First-principles data

Within r²SCAN+rVV10, trigonal KSrAsCl6 [P312] is found to have a band centre from the valence band top (filled shells, Cl 3p) of -1.77 eV. Within r²SCAN+rVV10, trigonal rubidium lead indium bromide RbPbInBr6 [P-31c] is found to have a band centre from the valence band top (filled shells, In 5s) of -5.67 eV, an electrons per atom (filled shells, In 5p) of 1.5, an electrons per atom (filled shells, Br 4p) of 5.4 and a band centre from the valence band top (filled shells, Br 4p) of -1.39 eV. orthorhombic SrSnSeS [Pmm2] was studied in r²SCAN+rVV10, where its band centre from the valence band top (filled shells, S 3p) equals -3.23 eV. monoclinic Tl2SeS4 [C2/m] was studied in r²SCAN+rVV10, where its band centre from the valence band top (filled shells, S 3p) equals -3.64 eV. Within r²SCAN+rVV10, orthorhombic ErTeI [Pmmn] is found to have a band centre from the valence band top (filled shells, I 5p) of -2.30 eV. Within r2SCAN, orthorhombic calcium silver uranium sulfide Ca2AgUS5 [Cmc21] is found to have a band centre from the valence band top (filled shells, S 3p) of -2.31 eV. Within r²SCAN+rVV10, TlSrTeI [R3m] is found to have a band centre from the valence band top (filled shells, Te 5p) of -1.19 eV, an electrons per atom (filled shells, I 5p) of 5.6 and a band centre from the valence band top (filled shells, I 5p) of -2.56 eV. monoclinic lead platinum bromide PbPtBr6 [C2/c] was studied in r²SCAN+rVV10, where its band centre from the valence band top (filled shells, Br 4p) equals -1.72 eV. Within r²SCAN+rVV10, monoclinic thallium mercury tin chloride Tl2HgSnCl4 [C2/m] is found to have a band centre from the valence band top (filled shells, Sn 5s) of -4.96 eV, an electrons per atom (filled shells, Sn 5p) of 1.3, an electrons per atom (filled shells, Cl 3p) of 5.4 and a band centre from the valence band top (filled shells, Cl 3p) of -2.93 eV. orthorhombic potassium sodium gallium phosphide K2NaGaP2 [Ibam] was studied in r²SCAN+rVV10, where its band centre from the valence band top (filled shells, P 3p) equals -1.37 eV. Within r²SCAN+rVV10, monoclinic CsCrP2Se4S3 [C2] is found to have a band centre from the valence band top (filled shells, Se 4p) of -2.16 eV, an electrons per atom (filled shells, S 3p) of 4.5 and a band centre from the valence band top (filled shells, S 3p) of -2.95 eV. Within r²SCAN+rVV10, tetragonal Rb2SnBrCl5 [I4mm] is found to have a band centre from the valence band top (filled shells, Br 4p) of -1.01 eV, an electrons per atom (filled shells, Cl 3p) of 5.5 and a band centre from the valence band top (filled shells, Cl 3p) of -1.55 eV. Within r²SCAN+rVV10, orthorhombic cesium holmium zinc telluride CsHoZnTe3 [Cmcm] is found to have a band centre from the valence band top (filled shells, Te 5s) of -10.66 eV, an electrons per atom (filled shells, Te 5p) of 4.9 and a band centre from the valence band top (filled shells, Te 5p) of -1.97 eV. Within r²SCAN+rVV10, monoclinic thallium lanthanum actinium telluride Tl3LaAc2Te6 [C2/m] is found to have a band centre from the valence band top (filled shells, Te 5p) of -1.96 eV. monoclinic potassium bismuth copper chloride KBiCuCl6 [C2] was studied in r²SCAN+U+rVV10, where its band centre from the valence band top (filled shells, Cu 3d) equals -3.51 eV, its electrons per atom (filled shells, Cl 3p) equals 5.5 and its band centre from the valence band top (filled shells, Cl 3p) equals -1.77 eV. Within r²SCAN+rVV10, orthorhombic barium indium gallium sulfide Ba2InGaS5 [Cmc21] is found to have a band centre from the valence band top (filled shells, Ga 4s) of -7.13 eV, an electrons per atom (filled shells, Ga 4p) of 1.7, an electrons per atom (filled shells, S 3p) of 5.0 and a band centre from the valence band top (filled shells, S 3p) of -1.60 eV. Within r²SCAN+rVV10, cubic lutetium manganese selenide Lu2MnSe4 [Fd-3m] is found to have a band centre from the valence band top (filled shells, Se 4p) of -2.24 eV. monoclinic RbAgZrTe2S [P21/m] was studied in r²SCAN+rVV10, where its band centre from the valence band top (filled shells, Te 5s) equals -11.33 eV, its electrons per atom (filled shells, Te 5p) equals 4.7, its band centre from the valence band top (filled shells, Te 5p) equals -2.71 eV, its electrons per atom (filled shells, S 3p) equals 4.7 and its band centre from the valence band top (filled shells, S 3p) equals -3.93 eV. Within r²SCAN+rVV10, monoclinic Na3Sc2SbTe6 [C2/m] is found to have a band centre from the valence band top (filled shells, Te 5s) of -10.56 eV, an electrons per atom (filled shells, Te 5p) of 4.8 and a band centre from the valence band top (filled shells, Te 5p) of -2.02 eV. Within r2SCAN, monoclinic thallium silver beryllium chloride TlAgBe2Cl6 [C2/c] is found to have a band centre from the valence band top (filled shells, Cl 3p) of -2.62 eV. Within r²SCAN+rVV10, AgGaTe2 [P-4m2] is found to have a band centre from the valence band top (filled shells, Te 5s) of -11.65 eV, an electrons per atom (filled shells, Te 5p) of 4.4 and a band centre from the valence band top (filled shells, Te 5p) of -3.01 eV. Within r²SCAN+rVV10, PbIBr [Pnma] is found to have a band centre from the valence band top (filled shells, Br 4p) of -2.02 eV. Within r²SCAN+rVV10, CsLiLa2S4 [Cmcm] is found to have a band centre from the valence band top (filled shells, S 3p) of -1.19 eV. orthorhombic barium lanthanum telluride BaLa2Te4 [Cmcm] was studied in r²SCAN+rVV10, where its band centre from the valence band top (filled shells, Te 5s) equals -9.85 eV, its electrons per atom (filled shells, Te 5p) equals 4.8 and its band centre from the valence band top (filled shells, Te 5p) equals -1.48 eV. Within r²SCAN+rVV10, monoclinic sodium cadmium neptunium selenide Na3Cd2NpSe6 [C2/m] is found to have a band centre from the valence band top (filled shells, Se 4p) of -1.80 eV. Within r²SCAN+rVV10, RbCeNiS3 [Cmcm] is found to have a band centre from the valence band top (filled shells, Ni 3d) of -1.70 eV, an electrons per atom (filled shells, S 3p) of 4.7 and a band centre from the valence band top (filled shells, S 3p) of -2.91 eV. Within r²SCAN+rVV10, K2Tl3InBr6 [C2/m] is found to have a band centre from the valence band top (filled shells, In 5s) of -2.52 eV, an electrons per atom (filled shells, In 5p) of 0.8, an electrons per atom (filled shells, Br 4p) of 5.5 and a band centre from the valence band top (filled shells, Br 4p) of -2.37 eV. Within r²SCAN+rVV10, tetragonal cesium lanthanum telluride CsLaTe4 [P4/nbm] is found to have a band centre from the valence band top (filled shells, Te 5s) of -11.03 eV, an electrons per atom (filled shells, Te 5p) of 4.4 and a band centre from the valence band top (filled shells, Te 5p) of -2.52 eV. Within r²SCAN+rVV10, triclinic TlRuBrCl6 [P1] is found to have a band centre from the valence band top (filled shells, Br 4p) of -2.86 eV, an electrons per atom (filled shells, Cl 3p) of 5.3 and a band centre from the valence band top (filled shells, Cl 3p) of -2.86 eV. hexagonal lanthanum copper tin sulfide La3CuSnS7 [P63] was studied in r2SCAN, where its band centre from the valence band top (filled shells, Sn 5s) equals -8.59 eV, its electrons per atom (filled shells, Sn 5p) equals 2.0, its electrons per atom (filled shells, S 3p) equals 4.7 and its band centre from the valence band top (filled shells, S 3p) equals -2.37 eV. monoclinic rubidium sodium actinium bromide Rb2NaAcBr6 [P21/c] was studied in r²SCAN+rVV10, where its band centre from the valence band top (filled shells, Br 4p) equals -0.65 eV. Within r²SCAN+rVV10, triclinic OsTe2Cl12 [P-1] is found to have a band centre from the valence band top (filled shells, Cl 3p) of -3.39 eV.